First-principles data

Ti-site Sb in amorphous Ti42C17N41, mean over sites
functional: RPBE on r2SCAN geometries
remark: not checked against measurements; a learned potential made the glass; other atoms move most in some hops; sites were chosen for an easy hop of the host's atom
ΔE‡ for the hop into a neighboring Ti vacancy: 0.86 eV

Pca2_1 HfO2 (001) slab in vacuum (2 cation layers), polar axis c, with 1 × (OH⁻ added on the positive face and H⁺ added on the negative face) per 26 Å² cell
functional: PBEsol on r2SCAN+rVV10 geometries
remark: not checked against measurements; rough, as the bare film leaves this phase
H2O uptake energy of the bare film, normalised to the number of charge pairs placed on its faces (negative if favourable): -0.742 eV

the gas-phase reaction TiI4 + NH3 → TiI3(NH2) + HI
functional: r2SCAN-D4//PBE0-D3(BJ)
remark: not checked against measurements; the saddle lies below the separated products; the barrier from the reactants' complex may be much higher
one-step enthalpic barrier at 298 K, measured from the isolated reactants: 49.8 kJ/mol

clean (111) surface of copper, inhibitor layer of trimethylamine (bound by NMe3 → C3H8N* + ½ H2), 1.48 nm² cell
functional: optB88-vdW//r2SCAN+rVV10
remark: r2SCAN+rVV10 missed its lab check on layers' densities and losses; the full layer is unfavourable at 200 °C and 100 Pa; this layer may not form
saturation density of molecules, until sites are exhausted or further molecules bind over 0.5 eV more weakly than the first: 2.7 molecules per nm²

beta-silicon nitride, Mn atom occupying a Si lattice site (MnSi), net spin 3 μB at charge 0 and 4 μB at charge -1
functional: HISS
remark: such values missed their lab check
reorganization energy in charge state 0, from the optimized geometry of charge state -1: 0.85 eV
S (q = 0, from the q = -1 geometry): 12
1D effective phonon energy ħΩ, charge 0, 0/-1 CCD: 64 meV
reorganization energy in charge state -1, from the optimized geometry of charge state 0: 0.93 eV
S (q = -1, from the q = 0 geometry): 13
1D effective phonon energy ħΩ, charge -1, 0/-1 CCD: 65 meV

shandite-type In2Rh3S2, r2SCAN structure
functional: r2SCAN + Boltzmann transport with a constant mean free path
remark: not checked against measurements
[ρ(B) − ρ(0)]/ρ(0) (orbital, B ⊥ J, mean of three axes, Bλ = 100 T nm): 0.39 %
[ρ(B) − ρ(0)]/ρ(0) (orbital, B ⊥ J, mean of three axes, Bλ = 1000 T nm): 16 %
orbital LMR at B × MFP = 100 T nm (mean of three axes): 0.24 %
orbital LMR at B × MFP = 1000 T nm (mean of three axes): 9.3 %

CH2CH2CH2C adsorbate on Ir(211)
functional: RPBE//rev-vdW-DF2
remark: the same calculation in rev-vdW-DF2 missed its lab check
E_form using CH4 gas and H2 gas as references: 3.32 eV

an adlayer of atomic F on Mo/N-terminated β-Mo2N(001), 1.08 nm² cell
functional: RPBE//rev-vdW-DF2
remark: not checked against measurements; the surface itself rearranges; at best metastable in rev-vdW-DF2; may be far too high, as forms that rebuild the surface were set aside
mean reaction energy per adsorbate for forming the adlayer from F2(g), at 20.4 nm⁻²: -2.61 eV

clean (110) surface of tungsten, methoxo(methyl)bis(methylcyclopentadienyl)hafnium adsorbed on a full inhibitor layer of butanethiol (bound by BuSH → C4H9* + S* + ½ H2; 2.7 per nm²), 1.48 nm² cell
functional: r2SCAN+rVV10
remark: not checked against measurements
E_ads of the molecule (negative = bound): -0.91 eV

reaction in which Cl2 in water oxidizes the gallium–phosphorus bond of the GaP model cluster Ga(OH)2(H2O)-PH2, 3 further explicit waters, etchant at 1 mol/L, multistep oxidation
functional: r2SCAN-D4/SMD//B3LYP-D4
remark: this method missed its lab check; rough, as its top isn't a saddle; the metal has fewer neighbors than in many solids, so may react far more easily than its film; the metal may hold too few waters; ωB97M-V's barriers on metals are below measured ones
Gibbs energy of activation at 25 °C taken as the largest increase from the reactants or any preceding minimum: 21.9 kJ/mol
per-bond log10 TST rate (rate in s⁻¹) for 1 M etchant at T = 25 °C: 9.0

glassy InGaZnO4, O atom (bonded to 2 In and 2 Zn; 3.44 Å from the defect) at interstitial H (charge -1; as a hydroxyl; nearest metals Zn at 2.4 Å, Zn at 2.6 Å, In at 2.8 Å, In at 2.8 Å and In at 2.9 Å)
functional: DFT-r2SCAN
remark: not checked against measurements; a learned potential made the glass; it may ionize in a larger cell; metals trap two of the electrons, and in HSE06 such forms are almost never as stable as charge +1; without the cell's charged background, about 0.2 eV higher per unit of positive charge; with the core hole its sign may differ
initial-state O 1s core-level shift (CLS) from the mean O binding energy in the defect-free film: -0.30 eV
initial-state O 1s core-level shift (CLS) from the same atom's binding energy in the pristine structure: 0.08 eV

gas-phase reaction WOF4 + HCOOH → WO(HCOO)F3 + HF
functional: collision-limit rate theory on r2SCAN-D4//ωB97X-D3(BJ)
remark: the same calculation in ωB97M-V missed its lab check on rates; no saddle was found, and the real rate may be far lower
upper bound on log10(k∞/cm³ molecule⁻¹ s⁻¹) at 100 °C: -13.5
upper bound on log10(k∞/cm³ molecule⁻¹ s⁻¹) at 200 °C: -12.8
upper bound on log10(k∞/cm³ molecule⁻¹ s⁻¹) at 300 °C: -12.3
upper bound on log10(k∞/cm³ molecule⁻¹ s⁻¹) at 400 °C: -11.9

Ge(100)-2×1 saturated with one OH and one H per dimer (OH groups aligned on one side of the row), band of the bend of OH bonded to Ge (4 modes per cell), 1.3 nm² cell
functional: DFT-PBEsol
mean harmonic wavenumber weighted by IR intensity: 922 cm⁻¹

a-Al2O3 (7.2 OH/nm²), reaction O-H* + WF6 → O-WF5* + HF at a full inhibitor layer of acetic acid (bound by AcOH + OH* → C2H3O2* + H2O; 5.4 per nm²), less one molecule per cell,, 1.11 nm² cell, gas at 10 Pa
functional: transition-state theory on ωB97M-V//r2SCAN+rVV10
remark: not checked against measurements; one patch of a glass that a learned potential made; the reference layer relaxed to a lower form; the slab has a lower form; with estimated vibrations
Arrhenius activation energy for reaction from the adsorbed state (400 °C): 1.71 eV
lg(k/s⁻¹) for the reaction starting from the adsorbed state, 400 °C: -1.8
log10 of the reverse rate constant in s⁻¹ at 400 °C: 6.9
log10 of the reaction probability per impingement at T = 400 °C: -14.1

P21/c Hf0.5Zr0.5O2 with 6.25% of the cations replaced by Lu, charge-balanced by O vacancies at 1.56% site concentration, clamped to the polar phase's (001) plane at 0% biaxial strain, in its own lowest orientation, one quasi-random Hf15Zr15Lu2O63 cell
functional: DFT (LDA)
remark: not checked against measurements
minimum pseudocubic lattice parameter: 5.007 Å
intermediate axis length of the pseudocubic unit cell: 5.201 Å
largest pseudocubic lattice parameter: 5.237 Å

polar orthorhombic ZrO2 (space group 29) with cation-site Mg at 9.38% and compensating O vacancies on 4.69% of the O sublattice, stress-free, one quasi-random Zr29Mg3O61 cell, uniform polarization reversal with oxygen crossing the cation planes, through Pbcm
functional: DFT-r2SCAN
remark: the same calculation in r2SCAN+rVV10 missed its lab check; a more distorted form of the stress-free polar phase is lower; real films switch at far lower fields
intrinsic Ec from the steepest slope of the path (forward): 17.1 MV/cm
intrinsic coercive field from the maximum slope of the switching path, backward: 12.7 MV/cm